First-principles data

Within LAK on r²SCAN geometries, an O atom (bonded to 1 In, 1 Ga and 2 Zn at 1.87 to 2.30 Å) in amorphous InGaZnO4 of low density (5.53 g/cm³) (defect-free, quenched sample 4) (remark: such values missed their lab check; a learned potential made the glass) is found to have a ¹⁷O quadrupole coupling constant (C_Q) of -1.73 MHz.
Within r²SCAN with semicore states, an O atom (bonded to 3 Ga at 1.86 to 1.92 Å) (the lower in coupling of 2 such) in amorphous Ga2O3 (a-Ga2O3) (defect-free, quenched sample 3) (remark: such values missed their lab check; a learned potential made the glass) is found to have a ¹⁷O quadrupole coupling constant (C_Q) of 3.29 MHz.
Within HSE06 on r²SCAN geometries, an O atom (bonded to 1 In and 2 Ga; 2.74 Å from the defect) at an O vacancy holding one H (charge -1; as H on metal; the missing O was bonded to 3 Ga; nearest metals In at 1.6 Å, Zn at 1.7 Å, In at 2.6 Å, Ga at 2.7 Å and Zn at 3.9 Å) in a-In–Ga–Zn–O with cation ratio In:Ga:Zn = 1:2:1 (remark: such values missed their lab check; a learned potential made the glass; metals trap two of the electrons, and in HSE06 such forms are almost never as stable as charge +1) is found to have a ¹⁷O quadrupole coupling constant (C_Q) of 5.48 MHz.
Within LAK on r²SCAN geometries, an O atom (bonded to 2 In and 1 Ga at 1.86 to 2.11 Å) in amorphous In-Ga-Zn oxide (In:Ga:Zn = 3:1:2) (defect-free, quenched sample 1) (remark: such values missed their lab check; a learned potential made the glass) is found to have a ¹⁷O quadrupole coupling constant (C_Q) of 4.96 MHz.
Within r²SCAN, an O atom (bonded to 2 In and 2 Zn at 1.94 to 2.36 Å) in a-In–Ga–Zn–O with cation ratio In:Ga:Zn = 3:1:1 (defect-free, quenched sample 4) (remark: such values missed their lab check; a learned potential made the glass) is found to have a ¹⁷O quadrupole coupling constant (C_Q) of -4.78 MHz and a η (EFG) of 0.50.
An O atom (bonded to 2 In and 1 Zn; 2.90 Å from the defect) at interstitial H (charge -1; as H on metal; nearest metals Zn at 1.6 Å, In at 2.1 Å, In at 3.1 Å, In at 3.6 Å and Zn at 3.6 Å) in amorphous InZnO_x (In/Zn = 2/1) was studied in r²SCAN (remark: such values missed their lab check; a learned potential made the glass; usually not the lowest form at this charge), where its ¹⁷O quadrupole coupling constant (C_Q) equals 5.40 MHz and its η (EFG) equals 0.44.
An O atom (bonded to 3 In and 1 Zn at 2.07 to 2.35 Å) in a-In–Ga–Zn–O with cation ratio In:Ga:Zn = 2:1:1 (defect-free, quenched sample 5) was studied in r²SCAN (remark: such values missed their lab check; a learned potential made the glass), where its ¹⁷O quadrupole coupling constant (C_Q) equals -2.80 MHz and its η (EFG) equals 0.34.
Within LAK on r²SCAN geometries, an O atom (bonded to 2 Ga and 1 Zn at 1.86 to 1.98 Å) (the lower in coupling of 2 such) in amorphous In-Ga-Zn oxide (In:Ga:Zn = 1:3:2) (defect-free, quenched sample 4) (remark: such values missed their lab check; a learned potential made the glass) is found to have a ¹⁷O quadrupole coupling constant (C_Q) of 3.51 MHz.